Calculated properties

Ru(0001)-p(2×2)-O (θ = 1/4, hcp sites), surface O atom (bonded to 2 Ru, and to Ge of the adsorbate; 0.5 Å above the adsorbate-free surface's top heavy atom) beside reacted GeCl4 (split into Cl2Ge (on O and Ru) and 2 × Cl (on Ru)), coverage 0.99 per nm²; r²SCAN on r²SCAN+rVV10 geometries (remark: other products may be lower); ground-state Bader charge of O: -1.06 e; Bader charge of O with the core hole (hole charge included): -0.75 e
clean Si(001)-2×1, reaction GeH3Cl(g) → GeH3* + Cl* (dissociative adsorption; the two halves go to facing atoms of two dimer rows) at whichever two nearby dimer atoms give the lowest path (bare Si and bare Si), 2.36 nm² cell; r²SCAN+rVV10 (remark: the saddle may be that of another motion); R(Ge-Si) in the transition-state geometry, new bond: 3.71 Å; R(Cl-Si) in the transition-state geometry, new bond: 2.41 Å; TS bond length of the Ge–Cl bond that is cleaved: 2.24 Å; lower bound on the imaginary frequency of the transition state: 29 cm⁻¹
indium zinc oxide (amorphous, 1 In per 3 Zn), Zn atom (bonded to 5 O; to 4 O without the defect; 2.54 Å from the defect) at interstitial H (charge +1; as a hydroxyl; nearest metals Zn at 2.5 Å, Zn at 2.5 Å, Zn at 2.6 Å, Zn at 2.6 Å and Zn at 2.6 Å); HSE06 on r²SCAN geometries (remark: such values missed their lab check; a learned potential made the glass; includes a lasting rearrangement of the glass); ⁶⁷Zn NMR quadrupolar coupling parameter C_Q: 11.9 MHz
ferroelectric Pca2_1 Hf₀.₅Zr₀.₅O₂(001) film sandwiched between W(110) electrodes under short-circuit conditions, 8 cation planes thick, ordered alloy, bcc W strained to fit the film, abrupt single-domain model, polarization counted from cubic fluorite, with Ti in place of all the outermost cations at its top interface, polarized away from the top interface; HSE06 band edges on the r²SCAN+rVV10 line-up (remark: this method missed its lab check); Schottky barrier for electrons ΦBn (P away from the contact): 2.23 eV; n-type SBH (polarization into the interface): 2.40 eV; EF − EV at the interface that the polarisation points away from: 3.57 eV; hole injection barrier at the electrode to which the polarization points: 3.41 eV
amorphous InGaZnO4 of low density (4.75 g/cm³), O atom (bonded to 3 In; 3.45 Å from the defect) at an O vacancy holding one H (charge -1; as H on metal; the missing O was bonded to 2 In, 1 Ga and 1 Zn; nearest metals Ga at 1.7 Å, Zn at 2.6 Å, In at 2.6 Å, In at 3.0 Å and Zn at 3.4 Å); r2SCAN (remark: such values missed their lab check; a learned potential made the glass; it may ionize in a larger cell; metals trap two of the electrons, and in HSE06 such forms are almost never as stable as charge +1; includes a lasting rearrangement of the glass); oxygen-17 quadrupolar coupling C_Q: 5.25 MHz; electric field gradient asymmetry parameter: 0.67
ion-pair dissociation of gaseous Zr(NH₂) into Zr⁺ and NH₂⁻ by electron impact; r²SCAN-D4//ωB97X-D3(BJ) (remark: not checked against measurements; a ground state's spin is unsure; an atom's spin-orbit lowering may be too small); thermodynamic energy threshold E_thr at 0 K: 9.77 eV
tetragonal WSi₂(110)/TiN(111) CSL heterointerface (Ti-terminated TiN) with interstitial B, most stable interstitial site, one solute atom per 0.71 nm², matched at 4:9 surface cells, rotated by 0.2°, TiN strained by 1.2% and 0.4%; r2SCAN (remark: not checked against measurements; an idealized interface, with no sites tried inside the TiN); E_seg relative to a bulk WSi₂ interstitial site (negative = bound): -2.59 eV
HfClBr₂⁺ formation from gas-phase HfCl₂Br₂ (e⁻ + HfCl₂Br₂ → HfClBr₂⁺ + Cl + 2e⁻); PBE0-D3(BJ)//ωB97X-D3(BJ) (remark: not checked against measurements); thermodynamic energy threshold E_thr at 0 K: 12.79 eV
Mo(NH₂)F₅(ad) → Mo(NH)F₅(ad) + H(ad) on β-Mo₂N(001) (Mo/N-terminated); r²SCAN+rVV10//rev-vdW-DF2 (remark: the same calculation in rev-vdW-DF2 missed its lab check; may include the slab's own magnetism); barrier height from the adsorbed reactant to the transition state: 1.45 eV
aqueous [Ru(C2O4)(H2O)4]⁺, octahedral, doublet, ligand bound by 2 carboxyl O; ligand, in any protonation state: oxalate; ωB97M-V/SMD//B3LYP-D4 with no outer waters; net atomic charge of ruthenium from intrinsic atomic orbitals: 1.41 e; intrinsic atomic orbital charge on the oxalate ligand: -1.31 e; mean IAO charge of the aqua ligands: 0.23 e; net atomic charge of the most positive H from IAO population analysis: 0.454 e; Nα − Nβ on Ru: 0.94
amorphous SiO₂ film surface with an areal OH density of 4.1/nm², reaction O-H* + HfCp2Me2 → O-Hf(C5H5)Me2* + CpH (HfCp2Me2 = bis(cyclopentadienyl)dimethylhafnium), 1.45 nm² cell; r²SCAN+rVV10 (remark: this method missed its lab check on barriers; one patch of a glass that a learned potential made; the saddle may be that of another motion; the slab has a lower form); surface reaction barrier starting from the adsorbed state: 1.56 eV; ΔETS (vs. separated reactants): 0.36 eV
clean (001) surface of germanium with 2×1 periodicity, neutral Al atom on Ge's site, 1.28 nm² cell; r²SCAN+rVV10; average aluminum–host bond length in the first atomic layer of the surface: 2.45 Å; average bond length between Al in the second atomic layer and its host neighbors: 2.48 Å; mean length of the Al atom's bonds to the host (in the third atomic layer (between the dimer rows)): 2.49 Å; mean length of the Al atom's bonds to the host (in the third atomic layer (under a dimer row)): 2.71 Å; mean length of the Al atom's bonds to the host (in the fourth atomic layer (between the dimer rows)): 2.47 Å; mean length of the Al atom's bonds to the host (in the fourth atomic layer (under a dimer row)): 2.46 Å